Pd2PtAl intermetallic in P4/mmm, no. 123 by SG4 => mean atomic volume 14.2 A^3/atom
Al3PO7 in R3m, no. 160 by DFT (LDA) => mean atomic volume 9.9 A^3/atom
sodium strontium antimonide NaSrSb in F-43m, no. 216 by DFT (LDA) (remark: doubtful) => hole conductivity effective mass (directional harmonic mean) 3.473 mₑ
BaY2Ag3 in P4/mmm by DFT-HSE06 => mean atomic volume 27.1 A^3/atom